Simulation summary

Task: estimate the WC result for zinc-blende GaAs [F-43m] (-3% uniaxial strain along [001], other dimensions held).
Answer: lowest optical-branch frequency at the BZ center (negative for an imaginary mode) 272.5 cm^-1

Q: What does PET-MAD-S 1.6 (machine-learned potential) give for SiGe [Pmma] (-2.4% [001] uniaxial strain)?
A: The lowest optical-branch frequency at the BZ center (negative for an imaginary mode) is 108.8 cm^-1.

Task: estimate the SevenNet-l3i5 (machine-learned potential) result for Ru2Ni6GeSi3 [Pm].
Answer: lowest optical-branch frequency at the BZ center (negative for an imaginary mode) 86.97 cm^-1

Task: estimate the WC result for lithium niobium oxide (LiNbO2) [P63/mmc] (biaxially strained by +0.5% in the (0001) plane).
Answer: lowest optical-branch frequency at the BZ center (negative for an imaginary mode) 70.56 cm^-1